Computed values

crystal & space group & case & lab value & theory & remark & result \\
\hline
rock salt TaC & Fm-3m & under an applied pressure of 7.5 GPa & TaC (B1, Fm-3m) at ambient pressure: shear modulus = 220 GPa (300 K), C11 = 550 GPa (single crystal, neutron data), C12 = 150 GPa (single crystal, neutron data); TaC (Fm-3m) at ambient pressure: Young's modulus = 540 GPa & PBEsol & - & average DOS within approximately ±0.2 eV of the Fermi level 0.304 states/eV per atom; average vF 9.810 10⁵ m/s; Hill shear modulus 243.8 GPa; E_VRH 601.9 GPa; elastic constant C11 852.2 GPa; elastic constant C12 140.9 GPa \\
4H-Ag & - & under an applied pressure of 5 GPa & - & LDA & - & average DOS within approximately ±0.2 eV of the Fermi level 0.263 states/eV per atom; average vF 13.83 10⁵ m/s \\
tetragonal Ga2Ni2Lu & I4/mmm & at the lattice parameters of LuNi2Si2 & - & r2SCAN & - & average DOS within approximately ±0.2 eV of the Fermi level 0.677 states/eV per atom \\
orthorhombic Cu2TaTi & Pmmm & - & - & revPBE & - & average DOS within approximately ±0.2 eV of the Fermi level 1.035 states/eV per atom; average vF 3.729 10⁵ m/s \\
B2 AuZn & Pm-3m & - & - & LDA & - & average DOS within approximately ±0.2 eV of the Fermi level 0.233 states/eV per atom; average vF 15.28 10⁵ m/s \\
epsilon-ZrH2 & I4/mmm & -3.6% uniaxial strain along [100], other dimensions held & - & r2SCAN & - & average DOS within approximately ±0.2 eV of the Fermi level 0.214 states/eV per atom; average vF 4.274 10⁵ m/s; isotropically averaged Drude plasma energy 3.768 eV; (ρλ)_avg over directions 18.35 10⁻¹⁶ Ω m²; elastic strain energy 9.140 meV atom⁻¹; σ_uniaxial (tensile > 0) -8.680 GPa \\
LiAg2Ge & Fm-3m & on the lattice of LiCu2Ge & - & PBEsol & - & average DOS within approximately ±0.2 eV of the Fermi level 0.199 states/eV per atom; average vF 12.53 10⁵ m/s \\
cubic HfTa3C4 & Pm-3m & at the lattice parameters of Ta3TiC4 & - & PBEsol & doubtful & average DOS within approximately ±0.2 eV of the Fermi level 0.267 states/eV per atom \\